Computed values

When the etch step *Ga + *OH + HBr(g) → *Ga-Br + H2O(g) (HBr turning OH into H2O) on Ga$_{2}$O$_{3}$(010) (β phase) with a hydroxylated surface of 5.8 terminal and 5.8 bridging OH per square nanometre (in-plane cell area of 1.37 nm²) is calculated with r2SCAN+rVV10 (remark: not checked against measurements; a barrierless path may exist; a higher saddle may lie on the way; the saddle covers only a later part of the step; the saddle covers only part of the step), the reverse barrier (from the adsorbed products) is 0.60 eV.